{"compound": "O diffusion along the coincidence interface of Cu(111) with C-terminated 3C-SiC(-1-1-1)", "system": "matched at 13:9 surface cells, rotated by 13.9°, SiC strained by -1.4% and -1.4%", "method": "r²SCAN", "remark": "this method missed its lab check; an idealized interface", "segregation energy referenced to the solute's lowest-energy site in bulk Cu (negative values favor segregation) [eV]": -1.03}
{"compound": "S in a subsurface interstitial site below the mixed Si–Ti terminated (131) face of C54-phase TiSi2", "system": "axis order a < b < c, 1.4 S·nm⁻², most stable site in the 2.15–4.3 Å subsurface region", "method": "BEEF-vdW on rescaled rev-vdW-DF2 geometries", "remark": "the same calculation in rev-vdW-DF2 missed its lab check on pure metals; a host atom moved far off its site; metastable, as a structure with a displaced host atom lies over 1 eV lower", "S absorption energy relative to H2S(g) − H2(g) (negative if exothermic) [eV]": 2.95, "E_rel with respect to S_ads [eV]": 5.18}
{"compound": "clean Ir(111)", "system": "band of the C-H stretch of CH3 bonded to N (the lower in wavenumber of 2 such; 2 modes per cell) at the reacting site after the step SiMe3* → SiMe2* + Me* (earlier: SiMe3(NMe2) dissociates at its bond to NMe2), 1.0 nm² surface cell", "method": "rev-vdW-DF2", "remark": "such values missed their lab check in r2SCAN+rVV10; the product may have lower forms", "mean harmonic wavenumber weighted by IR intensity [cm-1]": 2770}
{"compound": "clean m-ZrO2 (001) surface", "system": "etch step *ZrBr + HBr(g) → *ZrBr-Br + H (on 1 O), where Br is shared with Zr (HBr splitting its H-Br bond; once the site has reacted with 1 HBr), cell area 1.07 nm²", "method": "r2SCAN+rVV10", "remark": "the surface is metastable, as it has a lower form", "bond length d_Zr–Br in the product for the bond formed in the reaction [Å]": 2.92}
{"compound": "the aqueous cleavage of the Si-C bond of SiF3-C6H5 (a cluster model of a low-k film, as made or after a plasma) by HF", "system": "3 further explicit waters, etchant at 1 mol/L, associative path", "method": "B3LYP-D4/C-PCM", "remark": "this method missed its lab check", "Gibbs free energy at 25 °C of the upper point relative to the lower point (points taken from the ωB97M-V barrier) [kJ/mol]": 113.1}
{"compound": "IrSi", "space_group": "Pnma", "system": "dissolved Zn, rich limits set by the pure elements or spontaneous vacancies, ignoring other compounds", "method": "RPBE on r2SCAN geometries", "remark": "the same calculation in r2SCAN missed its lab check", "equilibrium Ea for Si-vacancy-assisted diffusion from the ground-state site, Ir-rich [eV]": 2.62, "equilibrium Ea for Si-vacancy-assisted diffusion from the ground-state site, Si-rich [eV]": 5.98}
{"compound": "amorphous mixed oxide of indium, gallium and zinc in the atomic proportions 3:2:1", "system": "O atom (bonded to 2 In and 1 Zn; to 3 In and 1 Zn without the defect; 2.21 Å from the defect) at interstitial H (charge -1; as H on metal; nearest metals In at 1.8 Å, In at 2.2 Å, Zn at 2.8 Å, In at 3.2 Å and Ga at 3.4 Å)", "method": "r²SCAN", "remark": "such values missed their lab check; a learned potential made the glass; usually not the lowest form at this charge", "¹⁷O QCC (C_Q) [MHz]": 5.36, "asymmetry parameter η of the electric field gradient tensor": 0.49}
{"compound": "subsurface interstitial H under the Si-terminated MnP-type RhSi(011) surface", "system": "axes b < a < c, the most weakly bound atom of an adsorbed layer of 10.1 H atoms/nm² (8 per cell), with the others left on the surface, most stable site up to 2.15 Å deep", "method": "r2SCAN+rVV10 on rescaled rev-vdW-DF2 geometries", "remark": "the same calculation in rev-vdW-DF2 missed its lab check on pure metals", "E_rel with respect to H_ads [eV]": 0.98}
{"compound": "isolated neutral Si–W diatomic system", "system": "lowest electronic state found, head-on collision, vs. center-of-mass energy", "method": "scalar-relativistic CCSD(T)", "remark": "not checked against measurements; lacks spin-orbit coupling, which matters here", "distance of closest approach at 10 eV [Å]": 1.518, "distance of closest approach at 30 eV [Å]": 1.303, "distance of closest approach at 100 eV [Å]": 1.037}
{"compound": "m-HfO2", "system": "Y atom occupying a Hf lattice site paired with H at an interstitial site, most favourable atomic arrangement for each defect charge", "method": "DD-r2SCAN", "remark": "the pair may not be bound; not checked against measurements", "min eig(Pij), elastic dipole tensor, q = -2, EF − E_VBM = 0 (positive for expansion) [eV]": 8.6, "intermediate principal value of the force dipole tensor (elastic dipole, positive for dilation of the crystal) in the -2 charge state, EF at the valence band top [eV]": 13.2, "maximum principal elastic dipole, charge -2, EF − E_VBM = 0 (positive for expansion) [eV]": 20.1}
{"compound": "Ta3N5 glass", "system": "one Ar atom, at one cell's bottleneck, in a ring of 5 Ta and 5 N atoms, centred 0.77 Å from the nearest atom of the undisturbed glass, closest contact Ar to N 2.65 Å, at the transition state", "method": "r2SCAN+rVV10", "remark": "a learned potential made the glass; bonds of the glass change; a lower path may be missing", "Bader charge on Ar [e]": -0.07, "greatest distance moved by any atom of the glass [Å]": 2.43, "deformation energy of the glass [eV]": 5.04, "residual E_strain (gas removed) [eV]": 3.88}
{"compound": "a-SiOₓ with x = 1.5 and one extra Rh atom", "system": "net charge +2, Fermi energy at midgap, cell average over ground-state sites", "method": "HSE06 on r2SCAN geometries", "remark": "not checked against measurements; the glass is a bond-switching model; the glass settled further in some cells; charge or spin leaves the guest in some cells", "incorporation energy relative to an isolated Rh atom [eV]": -0.75}
{"compound": "α-SnO", "system": "N atom occupying an O lattice site paired with H at an interstitial site, charge 0, atom: Sn with 1 N at 2.18 Å and 3 O at 2.18 to 2.28 Å, 2.2 Å from the defect", "method": "r²SCAN", "net Bader charge on Sn in the ground state [e]": 1.26, "Sn Bader charge variation ΔQ with respect to the perfect lattice [e]": -0.06}
{"compound": "B at the Σ5 (001) twist grain boundary in bcc W", "system": "interstitial, 1.0 solute atoms per nm²", "method": "PBEsol + spin-orbit coupling + Landauer transport", "remark": "the same calculation in r2SCAN missed its lab check on pure metals' clean boundaries; may not be converged", "ΔγGB (specific resistance change from the clean GB) [fΩ m²]": -0.3, "areal resistance [fΩ m²]": 1.95, "mean electron reflection probability [%]": 61.4, "specific Landauer conductance (per unit area) [×10¹⁵ S/m²]": 0.3150}
{"compound": "amorphous silicon nitride with excess silicon and 13 at.% incorporated H (SiN:H, simulated as Si52N56H16)", "system": "one NH3 molecule, most favorable site in one cell, center to nearest glass atom 2.41 Å before insertion, shortest contact after insertion 2.11 Å for H–H", "method": "PBE0-D3(BJ) on r2SCAN+rVV10 geometries", "remark": "not checked against measurements; the glass is a bond-switching model; for the intact gas, which may also react with the glass", "solution energy E_sol (gas-phase reference, negative = bound) [eV]": -0.52}
{"compound": "HfC", "space_group": "Fm-3m", "system": "vacancy-assisted Y migration, replacing hafnium, with a hafnium-site vacancy as its partner", "method": "optB86b-vdW on r2SCAN geometries", "remark": "not checked against measurements; a lower path may be missing; activation energies built on it missed their lab check", "migration barrier in all three dimensions [eV]": 5.08, "peak energy of the highest impurity–vacancy exchange step, measured from the most strongly bound impurity–vacancy pair [eV]": 3.58}